DFT (PBE) run on MoReTe4, 2D form finished: density of states within about 0.2 eV of the Fermi energy = 0.363 states/eV per atom
DFT (PBE) run on WMo2ReS8, 2D form finished: density of states within about 0.2 eV of the Fermi energy = 0.376 states/eV per atom
DFT (PBE) run on cubic Ag (space group Im-3m) (remark: doubtful) finished: density of states within about 0.2 eV of the Fermi energy = 0.290 states/eV per atom
DFT (PBEsol) run on rhombohedral SnGe7 (space group R3m), under biaxial strain of +3% in the (0001) plane finished: density of states within about 0.2 eV of the Fermi energy = 0.068 states/eV per atom, total energy per atom referenced to zero strain = 17.51 meV/atom, mean in-plane stress σ_∥ (positive = tensile) = 3.799 GPa
r2SCAN meta-GGA run on MnP-type NiSi (space group Pnma), under biaxial strain of +2% in the (001) plane finished: density of states within about 0.2 eV of the Fermi energy = 0.240 states/eV per atom, total energy per atom referenced to zero strain = 9.834 meV/atom, mean in-plane stress σ_∥ (positive = tensile) = 6.230 GPa
SCAN run on MgCu2-type ZrV2, under biaxial strain of +1% in the (110) plane finished: density of states within about 0.2 eV of the Fermi energy = 1.914 states/eV per atom, total energy per atom referenced to zero strain = -0.506 meV/atom, mean in-plane stress σ_∥ (positive = tensile) = -0.517 GPa
DFT (PBE) run on monoclinic HfTiSi2 (space group P21/m), uniaxial strain ε = -1% along [010] finished: density of states within about 0.2 eV of the Fermi energy = 0.286 states/eV per atom, total energy per atom referenced to zero strain = 1.039 meV/atom, longitudinal stress in uniaxial tension (+) or compression (−) = -1.887 GPa
WC run on cubic K2MoCl6 (space group Fm-3m) finished: density of states within about 0.2 eV of the Fermi energy = 0.540 states/eV per atom, electron spin polarization in an energy window around E_F = 100 %, largest local spin magnetic moment μ_spin = 1.563 μB
r2SCAN meta-GGA run on trigonal TiSnTe4 (space group P3m1) finished: density of states within about 0.2 eV of the Fermi energy = 0.478 states/eV per atom
MS2 run on cubic NaAg (space group Fd-3m) finished: density of states within about 0.2 eV of the Fermi energy = 0.301 states/eV per atom, Fermi velocity averaged over the Fermi surface = 9.161 10⁵ m/s
r²SCAN+rVV10 run on rhombohedral ZnSiSb2 (space group R3m) finished: density of states within about 0.2 eV of the Fermi energy = 0.171 states/eV per atom, Fermi velocity averaged over the Fermi surface = 4.962 10⁵ m/s
DFT-LDA run on rhombohedral NiCu6Al (space group R-3m), at the lattice parameters of PtCu6Al finished: density of states within about 0.2 eV of the Fermi energy = 0.421 states/eV per atom
WC run on CaCu5-type LaNi5 (space group P6/mmm), at 8 GPa finished: density of states within about 0.2 eV of the Fermi energy = 1.177 states/eV per atom
WC run on monoclinic Cd2SSe (space group C2/m) finished: density of states within about 0.2 eV of the Fermi energy = 0.077 states/eV per atom
DFT (PBE) run on B2 MgAg (space group Pm-3m), +1.5% uniaxial strain along [110] finished: density of states within about 0.2 eV of the Fermi energy = 0.282 states/eV per atom, Fermi velocity averaged over the Fermi surface = 12.57 10⁵ m/s, total energy per atom referenced to zero strain = 0.902 meV/atom, longitudinal stress in uniaxial tension (+) or compression (−) = 1.170 GPa
DFT (PBE) run on WTiS2Se2 (space group P-6m2), on the lattice of WNbS2Se2 finished: density of states within about 0.2 eV of the Fermi energy = 0.205 states/eV per atom
BLYP run on rhombohedral HfTi4N5 (space group R-3m) finished: density of states within about 0.2 eV of the Fermi energy = 0.423 states/eV per atom
optB88-vdW run on orthorhombic W3MoN4 (space group Pmm2) finished: density of states within about 0.2 eV of the Fermi energy = 0.521 states/eV per atom
DFT (PBEsol) run on cubic NdNi3C (space group Pm-3m), at 3 GPa finished: density of states within about 0.2 eV of the Fermi energy = 1.862 states/eV per atom, electron spin polarization in an energy window around E_F = 65.09 %, largest local spin magnetic moment μ_spin = 2.887 μB
LAK run on tetragonal CoNiSi4 (space group P4/mmm) finished: density of states within about 0.2 eV of the Fermi energy = 0.177 states/eV per atom
TPSS run on Ba4BiSb (space group I4mm), -1% biaxial strain in the (001) plane (remark: doubtful) finished: density of states within about 0.2 eV of the Fermi energy = 0.639 states/eV per atom
DFT (PBE) run on rhombohedral CdRuP2 (space group R3m) finished: density of states within about 0.2 eV of the Fermi energy = 0.808 states/eV per atom, Fermi velocity averaged over the Fermi surface = 3.667 10⁵ m/s
DFT (PBE) run on tetragonal AlSb (space group I-4m2) finished: density of states within about 0.2 eV of the Fermi energy = 0.399 states/eV per atom, Fermi velocity averaged over the Fermi surface = 11.35 10⁵ m/s, total energy per atom referenced to the zinc-blende (B3) structure = 255.1 meV/atom
revPBE run on L12 Pt3Al, +3% [110] uniaxial strain, lateral dimensions fixed finished: density of states within about 0.2 eV of the Fermi energy = 0.684 states/eV per atom, Fermi velocity averaged over the Fermi surface = 3.787 10⁵ m/s
PBE+SOC run on L12 TaIr3 (space group Pm-3m) finished: density of states within about 0.2 eV of the Fermi energy = 0.376 states/eV per atom, Fermi velocity averaged over the Fermi surface = 5.774 10⁵ m/s
DFT (PBEsol) run on B2 YZn (space group Pm-3m), +2% (111) biaxial strain, out-of-plane dimension fixed finished: density of states within about 0.2 eV of the Fermi energy = 1.146 states/eV per atom, Fermi velocity averaged over the Fermi surface = 2.956 10⁵ m/s, total energy per atom referenced to zero strain = 7.806 meV/atom, mean in-plane stress σ_∥ (positive = tensile) = 2.996 GPa
DFT (PBEsol) run on Heusler LiIrGa2 finished: density of states within about 0.2 eV of the Fermi energy = 0.385 states/eV per atom, Fermi velocity averaged over the Fermi surface = 8.174 10⁵ m/s
rSCAN run on monoclinic Pd2Ni2GeSi3 (space group Pm), under biaxial strain of +3% in the (001) plane finished: density of states within about 0.2 eV of the Fermi energy = 0.247 states/eV per atom
DFT (PBE) run on orthorhombic TaSiC2 (space group Pmm2) finished: density of states within about 0.2 eV of the Fermi energy = 0.351 states/eV per atom
r2SCAN meta-GGA run on monoclinic SrTaNb2C6 (space group Cm), under biaxial strain of -1.2% in the (010) plane finished: density of states within about 0.2 eV of the Fermi energy = 0.368 states/eV per atom
revPBE run on hexagonal SiGe (space group P63/mmc) finished: density of states within about 0.2 eV of the Fermi energy = 0.361 states/eV per atom, Fermi velocity averaged over the Fermi surface = 11.22 10⁵ m/s
revPBE run on trigonal SrZn2Sb2 (space group P-3m1) finished: density of states within about 0.2 eV of the Fermi energy = 0.034 states/eV per atom